{"compound": "GaHf₂NZr", "space_group": "Cmcm", "method": "r2SCAN meta-GGA", "Hf 5d electron count per atom (filled states)": 2.8, "band center ε_5d − E_F of occupied Hf states [eV]": -2.31, "Zr 4d electron count per atom (filled states)": 2.8, "band center ε_4d − E_F of occupied Zr states [eV]": -2.23, "Ga 4s electron count per atom (filled states)": 1.1, "band center ε_4s − E_F of occupied Ga states [eV]": -6.88}